1. splitting of Co(CO)4* into co-products Co(CO)3* and CO* on the (0001) face of cobalt: r2SCAN+rVV10//rev-vdW-DF2 (remark: the same calculation in rev-vdW-DF2 missed its lab check; it probably has a faster way to split; further bonds break past the saddle) apparent activation energy relative to the gas-phase reactant -3.35 eV
2. the reaction NH3* → NH2* + H* on Ru(0001) precovered with 1.9 (Cp) per nm², 1.59 nm² cell: optB88-vdW//rev-vdW-DF2 (remark: the same calculation in rev-vdW-DF2 missed its lab check on clean surfaces' barriers; any barrier to entering the layer is left out) apparent activation energy relative to the gas-phase reactant 0.30 eV
3. the reaction SiCl4* → SiCl3* + Cl* on Si-terminated tetragonal MoSi2(112) precovered with 12.1 O per nm², 1.24 nm² cell: optB88-vdW//rev-vdW-DF2 (remark: the same calculation in rev-vdW-DF2 missed its lab check on clean surfaces' barriers; the layer has a lower arrangement that the search missed; the surface itself rearranges; may include a further rebuilding of the surface) apparent activation energy relative to the gas-phase reactant 0.64 eV, change in apparent activation energy relative to the clean surface, both measured from the gas phase 0.28 eV
4. splitting of cyclo[CH2CH2CH2CH2CH2CH2] into cyclo[CH2CH2CH2CH2CH2CH] and atomic hydrogen on silicon-terminated tetragonal WSi2(112) (all species adsorbed): RPBE//rev-vdW-DF2 apparent activation energy relative to the gas-phase reactant 1.80 eV
5. the reaction Mo(PhEt)2* → Mo(cyclo[C(CHCH3)CHCHCHCHCH])(PhEt)* + H* on Mo(110) precovered with 4.6 O per nm², 1.75 nm² cell, PhEt: ethylbenzene: optB88-vdW//rev-vdW-DF2 (remark: the same calculation in rev-vdW-DF2 missed its lab check on clean surfaces' barriers; any barrier to entering the layer is left out) apparent activation energy relative to the gas-phase reactant -1.51 eV
6. dissociation of adsorbed RhCl(PF3)2 into adsorbed Rh(PF3)2 and Cl on NH-precovered Rh(111) (3.8 NH per nm²), slab area 1.57 × 10⁻¹⁴ cm² per cell: rev-vdW-DF2 (remark: this method missed its lab check on clean surfaces' barriers) apparent activation energy relative to the gas-phase reactant -2.90 eV, change in apparent activation energy relative to the clean surface, both measured from the gas phase 0.35 eV
7. reaction HCl* → Cl* + H* on Si-terminated C54-TiSi2(111) precovered with 7.3 Cl per nm², slab area 1.36 × 10⁻¹⁴ cm² per cell: r2SCAN+rVV10//rev-vdW-DF2 (remark: the same calculation in rev-vdW-DF2 missed its lab check on clean surfaces' barriers; the layer has a lower arrangement that the search missed; the surface itself rearranges; counts from the reactant's rearranged layer; the top may be too high, as its layer is in a higher form than the reactant's; may include a further rebuilding of the surface) apparent activation energy relative to the gas-phase reactant -0.09 eV, change in apparent activation energy relative to the clean surface, both measured from the gas phase 0.06 eV
8. the reaction Ir(acac)3* → Ir(acac)2* + acac* on Ir(111) precovered with 1.2 acac per nm², 1.61 nm² cell, acac: acetylacetonate: optB88-vdW//rev-vdW-DF2 (remark: the same calculation in rev-vdW-DF2 missed its lab check on clean surfaces' barriers; the barrier may be far too high, as the path may not begin at the reactant's lowest pose; any barrier to entering the layer is left out; DFT didn't follow the whole path) apparent activation energy relative to the gas-phase reactant -0.60 eV
9. the reaction Cu(dmap)2* → Cu(CH3N(CH3)CH2CH(CH2)O)(dmap)* + H* on Al-terminated θ-CuAl2(001) precovered with 1.6 dmap per nm², 1.83 nm² cell, dmap: 1-dimethylamino-2-propoxide: RPBE//rev-vdW-DF2 (remark: the surface itself rearranges; the layer rearranges into a higher form than its reference, and a lower one may exist; a lower path, on which other bonds change too, may exist) apparent activation energy relative to the gas-phase reactant 2.25 eV
10. splitting of surface-bound CoH(PF3)4 into surface-bound Co(PF3)4 and H on the Al/Co-terminated (110) face of CoAl already carrying 1.9 PF3 adsorbates per square nanometer, slab area 1.6 × 10⁻¹⁴ cm² per cell: RPBE//rev-vdW-DF2 (remark: the program warned about an electronic state) apparent activation energy relative to the gas-phase reactant 1.17 eV, change in apparent activation energy relative to the clean surface, both measured from the gas phase 0.08 eV
11. reaction SiH3F(a) → SiH2F(a) + H(a) on IrSi(011), Si termination, b < a < c axis convention: RPBE//rev-vdW-DF2 (remark: it probably has a faster way to split; DFT didn't follow the whole path; the saddle is mainly another motion than the bond's breaking) apparent activation energy relative to the gas-phase reactant 0.17 eV
12. elementary step SiF2I2* → SiF2I* + I* on the Ru/Si-terminated (110) surface of RuSi in the CsCl structure type: RPBE//rev-vdW-DF2 (remark: it probably has a faster way to split) apparent activation energy relative to the gas-phase reactant 0.54 eV
13. reaction CoCp(CO)2* → Co(cyclo[CCHCHCHCH])(CO)2* + H* on Si-terminated CoSi2(111) precovered with 16.1 Si per nm², slab area 1.49 × 10⁻¹⁴ cm² per cell: RPBE//rev-vdW-DF2 (remark: the barrier may be too high, as the path starts above the reactants' lowest state; the barrier may be too low, as DFT didn't follow the whole path) apparent activation energy relative to the gas-phase reactant 1.33 eV
14. SiCl3I* → SiCl2I* + Cl* on the Si-terminated Mo3Si(110) surface: r2SCAN+rVV10//rev-vdW-DF2 (remark: the same calculation in rev-vdW-DF2 missed its lab check; DFT didn't follow the whole path) apparent activation energy relative to the gas-phase reactant -0.55 eV
15. reaction AlH3(N(CH3)3)* → AlH3* + N(CH3)3* on Al/Ni-terminated NiAl(110) precovered with 6.4 Cl per nm², slab area 0.94 × 10⁻¹⁴ cm² per cell: RPBE//rev-vdW-DF2 (remark: the search may have missed a lower arrangement of the layer; only an estimate, as no saddle converged) apparent activation energy relative to the gas-phase reactant -0.28 eV
16. the reaction SiCl3I* → SiCl3* + I* on Si-terminated TaSi2(10-12): RPBE//rev-vdW-DF2 apparent activation energy relative to the gas-phase reactant 0.69 eV